Computed values

CH2C(O)CHCC/Co(0001) by rev-vdW-DF2 -> shortest bond from adsorbate C to surface Co 1.86 Å, shortest bond from adsorbate O to surface Co 1.93 Å, longest C-C bond length within the adsorbate 1.48 Å, longest C-H bond length within the adsorbate 1.10 Å, C-O bond length within the adsorbate 1.32 Å